{"compound": "CuIn2Te4", "space_group": "I-4", "method": "DFT-PBEsol", "a [Å]": 5.988, "c lattice constant [Å]": 11.99}
{"compound": "ordered In₀.₇₅Ga₀.₂₅P₀.₇₅As₀.₂₅", "space_group": "No. 160", "method": "DFT-PBEsol", "a [Å]": 4.115, "c lattice constant [Å]": 40.47}
{"compound": "zinc-blende AlP", "space_group": "F-43m", "system": "Ge substituting for P, 1 in 16", "method": "DFT-PBEsol", "a [Å]": 5.488, "average distance from the impurity site to the 4 nearest atoms [Å]": 2.435, "relative change in volume per atom [%]": 0.958}
{"compound": "ordered Ga₀.₄Al₀.₆As₀.₈Sb₀.₂", "space_group": "No. 8", "system": "Si-on-Ga substitution (next to 1 As and 3 Sb), substitution level 1/6", "method": "DFT-PBEsol", "a [Å]": 7.078, "lattice constant b [Å]": 4.062, "c lattice constant [Å]": 16.79, "average distance from the impurity site to the 4 nearest atoms [Å]": 2.514, "relative change in volume per atom [%]": -0.219}